r2SCAN+rVV10 on rescaled rev-vdW-DF2 geometries gives a single nitrogen atom substituted into the copper lattice 4.1 Å beneath the (111) face (N moves off-site on relaxation) (remark: the same calculation in rev-vdW-DF2 missed its lab check on pure metals) a substitution energy E_sub with NH3 gas minus 3/2 H2 as the N reservoir and solid Cu as the Cu reservoir of 3.69 eV.

r2SCAN+rVV10 on rescaled rev-vdW-DF2 geometries predicts that one tin atom replacing silicon in the outermost plane of the silicon-terminated (111) face of TiSi2 in the C54 structure (crystal axes a, b, c in order of increasing length) (remark: the same calculation in rev-vdW-DF2 missed its lab check on pure metals; the clean surface is partly reconstructed) has an impurity formation energy E_form for Sn in place of Si, relative to the elemental solids α-Sn and Si of -0.21 eV and a segregation energy E_seg with respect to the same type of site at a depth of 4.4 Å (negative if this site is favoured) of -1.56 eV.

BEEF-vdW on rescaled rev-vdW-DF2 geometries gives substitutional Ge at a top-layer Si site of the Si-terminated PtSi(011) surface (axes chosen so that b < a < c) (remark: the same calculation in rev-vdW-DF2 missed its lab check on pure metals) a formation energy of substitutional Ge on the Si site (referenced to the elemental solids) of -0.35 eV and a segregation energy E_seg with respect to the same type of site at a depth of 5.1 Å (negative if this site is favoured) of -0.81 eV.

r2SCAN+rVV10 on rescaled rev-vdW-DF2 geometries predicts that B in place of one Si atom 5.0 Å below the Ni/Si-terminated NiSi(010) surface (axes b < a < c) (remark: the same calculation in rev-vdW-DF2 missed its lab check on pure metals) has a substitution energy E_sub with BH3 gas minus 3/2 H2 as the B reservoir and solid Si as the Si reservoir of 0.20 eV.